{"formula": "B1-phase AlN with Mg occupying 25% and Sn occupying 25% of cation sites", "case": "stress-free, one quasi-random Al24Mg12Sn12N48 cell", "xc": "HSE06 on r²SCAN+rVV10 geometries", "remark": "this method missed its lab check", "computed energy gap (counting any defect levels) [eV]": 3.91}
{"formula": "layered hexagonal (held flat) GaN with Li on 2.08% of the cation sites and Ti on 4.17% of the cation sites", "case": "stress-free, one quasi-random Ga45Ti2LiN48 cell", "xc": "HSE06 on r²SCAN+rVV10 geometries", "remark": "this method missed its lab check", "computed energy gap (counting any defect levels) [eV]": 2.76}
{"formula": "rock salt AlN with Zn on 25% of the cation sites and Mo on 8.33% of the cation sites", "case": "stress-free, one quasi-random Al32Zn12Mo4N48 cell", "xc": "HSE06 on r²SCAN+rVV10 geometries", "remark": "this method missed its lab check", "computed energy gap (counting any defect levels) [eV]": 1.54}
{"formula": "La-doped antipolar orthorhombic Pbca ZrO2 with 12.5% La on the cation sites and 3.12% charge-compensating O vacancies on the O sites", "case": "clamped to the polar phase's (111) plane at -2% biaxial strain, in its own lowest orientation, one quasi-random Zr28La4O62 cell", "xc": "DFT-r2SCAN", "remark": "not checked against measurements", "computed energy gap (counting any defect levels) [eV]": 4.06}